Q: What does SOGGA give for TaNbCo4 in P63mc?
A: The net magnetic moment μ is 0.41 μB/atom.